Simulation summary

compound, space group, functional, result
ZrWGa6, C2/m, vdW-DF-cx, D(E) averaged from about 0.2 eV below to about 0.2 eV above EF 0.353 states/eV per atom
CsCl-type InRh, -, r2SCAN, D(E) averaged from about 0.2 eV below to about 0.2 eV above EF 0.555 states/eV per atom; average vF 4.123 10⁵ m/s